Simulation summary

Calculations on the hydrogen–oxygen-vacancy complex in the vicinity of the Si(001)–SiO₂ interface (depth in a-SiO₂ = 1.1 Å, relative to interface 1) with HSE06 (remark: one site in one model; this method missed its lab check) yield an A_iso(29Si) of the atom with the highest spin population, q = 0 of -939.8 MHz. With HSE06, we obtain for phosphorus substituting for silicon with added hydrogen close to the interface between Si₄O₅N₂ and Si(001) (7.7 angstroms inside the silicon from interface 1) (remark: one site in one model; its depth differs with its charge; this method missed its lab check) an A_iso(29Si) of the atom with the highest spin population, q = +1 of -223.4 MHz. Calculations on a Si vacancy with 2 extra H atoms near the SiO₂/strained-Si₀.₇₅Ge₀.₂₅(001) interface, strained to Si (at a depth of 3.5 Å in the Si₀.₇₅Ge₀.₂₅ from interface 1) with HSE06 (remark: one site in one model; this method missed its lab check) yield an A_iso(29Si) of the atom with the highest spin population, q = -1 of -468.7 MHz. Calculations on boron substituting for silicon with added hydrogen close to the interface between Si₃N₄ and Si(001) (0.7 angstroms inside the silicon from interface 1) with HSE06 (remark: one site in one model; this method missed its lab check) yield an A_iso(29Si) of the atom with the highest spin population, q = +1 of -261.9 MHz. With HSE06, we obtain for an N vacancy near the interface of SiO2 on Si3N4 (model 2) (d = 0.4 Å from interface 2 into a-SiO₂, local coordination 3 × Si) (remark: one site in one model; the defect moves or rebonds away from this site; this method missed its lab check) an A_iso(29Si) of the atom with the highest spin population, q = 0 of -1155.1 MHz.